Task: estimate the LDA result for cubic LaAlO3 (+2.25% biaxial strain in the (001) plane, other dimensions held).
Answer: mean nearest-neighbour distance 2.052 Å, minimum first-shell distance around La 2.679 Å and longest La–neighbour distance in the first coordination sphere 2.709 Å

Q: What does r²SCAN give for tetragonal rutile SnO2 (remark: doubtful)?
A: The mean nearest-neighbour distance is 2.059 Å and the avg. NN distance at the Sn site (6 neighbors) is 2.064 Å.

Q: What does PBE+D3(BJ) give for AuGaSSe (P3m1) (remark: doubtful)?
A: The mean nearest-neighbour distance is 2.389 Å and the d_avg (Ga site to first-shell neighbours) is 2.291 Å.

Q: What does LDA give for TaGeSi (Cm) (on the lattice of WGeSi)?
A: The mean nearest-neighbour distance is 2.622 Å and the avg. NN distance at the Ta site (10 neighbors) is 2.650 Å.

Q: What does PBEsol give for LiGa3 (Pm-3m) (on the lattice of LuGa3)?
A: The mean nearest-neighbour distance is 2.930 Å and the avg. NN distance at the Li site (12 neighbors) is 2.930 Å.

Q: What does PBEsol give for a 2D sheet of CrPSe4 (+6% biaxial strain in its plane)?
A: The mean nearest-neighbour distance is 2.289 Å, the thickness between the outermost atoms is 3.558 Å, the minimum first-shell distance around P is 2.206 Å and the longest P–neighbour distance in the first coordination sphere is 2.332 Å.

Task: estimate the PBEsol result for ZrNiSi2 (Pmn2_1) (+1% biaxial strain in the (001) plane, other dimensions held).
Answer: mean nearest-neighbour distance 2.459 Å, minimum first-shell distance around Zr 2.698 Å and longest Zr–neighbour distance in the first coordination sphere 3.406 Å

Q: What does rVV10 give for Ge2Ga2Te5 (P-3m1) (on the lattice of Ge2Sc2Te5)?
A: The mean nearest-neighbour distance is 2.902 Å and the avg. NN distance at the Ga site (6 neighbors) is 3.008 Å.

Q: What does PBE give for Ti3Ta3Al2C4 (P-3m1) (+1.6% biaxial strain in the (11-20) plane, other dimensions held)?
A: The mean nearest-neighbour distance is 2.288 Å, the minimum first-shell distance around C is 2.095 Å and the longest C–neighbour distance in the first coordination sphere is 2.250 Å.

Task: estimate the PBEsol result for thiospinel FeNi2S4 (+1.5% biaxial strain in the (111) plane, other dimensions held).
Answer: mean nearest-neighbour distance 2.156 Å, minimum first-shell distance around Fe 2.103 Å and longest Fe–neighbour distance in the first coordination sphere 2.105 Å

Q: What does rVV10 give for ordered PbS0.5Se0.5 (P4/nmm) (+0.75% shear strain between [100] and [001])?
A: The mean nearest-neighbour distance is 3.020 Å, the minimum first-shell distance around S is 2.989 Å and the longest S–neighbour distance in the first coordination sphere is 3.072 Å.

Task: estimate the PBEsol result for a 2D sheet of CdI2 (-1.5% biaxial strain in its plane).
Answer: mean nearest-neighbour distance 2.962 Å, thickness between the outermost atoms 3.473 Å, minimum first-shell distance around Cd 2.962 Å and longest Cd–neighbour distance in the first coordination sphere 2.962 Å